Calculated properties

Calculations on MnCo2CuC in P4/mmm, no. 123 with r²SCAN yield a volume of 11 Å³/atom.